First-principles data

## T-phase (P42/nmc) HfO2 (101) film with 6 layers of metal ions and vacuum on both sides, indexed on a 3.6 × 3.6 × 5.2 Å cell, bare, doped with 2 Lu for Hf and 1 O vacancy per 45 Å² cell, dopants in the middle layers
one-shot HSE06 on r2SCAN+rVV10 orbitals and geometries results
remark: not checked against measurements; includes the doped film's leaving its phase; the k-mesh can miss a band edge; 4f levels left out
EEA on the high-vacuum-level side of the film: 2.75 eV

## P-3m1 hexagonal La2O3 (01-11) film, free-standing, 6 cation layers, indexed on a 3.9 × 3.9 × 6.1 Å cell, 2×1 cell, with 8 H2O taken up on each face per 55 Å² cell
one-shot HSE06 on r2SCAN+rVV10 orbitals and geometries results
remark: not checked against measurements; some molecules are loosely bound and turn easily; sensitive to the arrangement of H; the k-mesh can miss a band edge
mean electron affinity χ of the two faces, referenced to the bulk conduction band minimum: 0.39 eV

## slab model of the orthorhombic Pbcn Hf0.5Zr0.5O2 (110) surface (free-standing, 4 cation layers), indexed on a 5.0 × 5.7 × 5.2 Å cell, Hf and Zr in alternate planes, with 3 H2O taken up on each face per 39 Å² cell
one-shot HSE06 on r2SCAN+rVV10 orbitals and geometries results
remark: not checked against measurements; it may have no barrier to the lower form; some molecules are loosely bound and turn easily; sensitive to the arrangement of H; only metastable; the k-mesh can miss a band edge
electron affinity Eea of the termination with the higher vacuum energy, using the bulk conduction band edge: 1.79 eV
EA (bulk band edge, lower-vacuum-level surface): 1.23 eV

## a free-standing (-111) film of 5 cation layers cut from monoclinic (P21/c) HfO2, with 6 H2O taken up on each face per 44 Å² cell
one-shot HSE06 on r2SCAN+rVV10 orbitals and geometries results
remark: not checked against measurements; some molecules are loosely bound and turn easily; sensitive to the arrangement of H; the k-mesh can miss a band edge
mean electron affinity χ of the two faces, referenced to the bulk conduction band minimum: 0.54 eV